| Crystal | System | Theory | Result |
|---|---|---|---|
| CO on clean Co(0001) | intact molecule, surface coverage 1.19 nm^-2 | RPBE | length of the shortest adsorbate-to-surface C-Co bond 1.97 angstrom |
| adsorbed CH3C(N)NCH(CH2)CH2 on Al/Co-terminated CoAl(110) | - | rev-vdW-DF2 | d(C_ads–Co_surf), shortest 2.04 angstrom; d(C_ads–Al_surf), shortest 2.14 angstrom; d(N_ads–Co_surf), shortest 1.89 angstrom; d(N_ads–Al_surf), shortest 1.89 angstrom; d_max(C-C) within the adsorbate 1.57 angstrom; largest C-N bond length inside the adsorbate 1.50 angstrom |